Within r2SCAN meta-GGA, Y3CoNi8 in R-3m is found to have a stiffness matrix element C11 of 218 GPa, a stiffness matrix element C12 of 113 GPa, a stiffness matrix element C13 of 86.7 GPa, a stiffness matrix element C33 of 228 GPa, a stiffness matrix element C44 of 43.6 GPa and a stiffness matrix element C14 of 2.5 GPa.
Within r2SCAN meta-GGA, YCo2GeP in I4mm is found to have an electric field gradient (EFG) V_zz at germanium nuclei of 9.12 ×10²¹ V/m², an asymmetry parameter of the electric field gradient at Ge of 0.00, a magnitude of e²qQ/h at the Ge site of 43.2 MHz, a highest-frequency Ge NQR line of 7.21 MHz, an electric field gradient (EFG) V_zz at phosphorus nuclei of 4.88 ×10²¹ V/m² and an asymmetry parameter of the electric field gradient at P of 0.00.
Within r2SCAN meta-GGA, calcium palladium copper germanide (Ca2PdCu3Ge4) in P-4m2 is found to have a wavelength at the reflectance minimum of 430 nm and a reflectance at the local minimum of the reflection spectrum of 29 %.
silver iron chromium oxide (Ag2FeCrO4) in P-3m1 was studied in HSE06 hybrid DFT, where its theoretical band-gap energy equals 2.47 eV.
C12H10Cl2N2Zn in P-1 was studied in HSE06 hybrid DFT, where its theoretical band-gap energy equals 3.15 eV.
Within r2SCAN meta-GGA, Au4In intermetallic in P2_1/c is found to have an avg. Im ε_inter for λ from 800 to 2500 nm of 44.
Within r2SCAN+rVV10, strontium calcium telluride (Sr2CaTe3) in Immm is found to have a DOS effective mass m_d* of the conduction band of 0.90 m_e, an effective conduction band density of states (300 K) of 2.1e+19 cm^-3, an energy separation between the two lowest conduction bands of 0.46 eV, a hole mass of 0.64 m_e, a m_h* (DOS) of 1.1 m_e and a valence-band effective DOS at 300 K of 2.9e+19 cm^-3.
LaMgAgGa in F-43m was studied in r2SCAN meta-GGA, where its plasma frequency equals 4.84 eV, its Fermi-surface rms average of v_F equals 7.19 ×10⁵ m/s and its ρ_0 × λ equals 15.4 ×10⁻¹⁶ Ω m².